Calculations on a Xe atom (no bond to the surface) of reacted XeF2 (split into Xe (with no bond to the surface) and 2 × F (on La)) on hydroxyl-covered hexagonal La2O3(0001) bearing 10.0 OH groups per square nanometer (adsorbate coverage of 0.83 per nm²) with PBEsol ΔSCF on r2SCAN+rVV10 geometries (remark: its lab check passed, but had no case like this; one of several forms of this termination; the surface is metastable, as it has a lower form; other products may be lower; a little less sure, as it converged slowly) yield a Xe 3d5/2 core-level binding energy (CLBE, from the surface's pre-adsorption vacuum level, aligned to one measured peak) of 674.62 eV.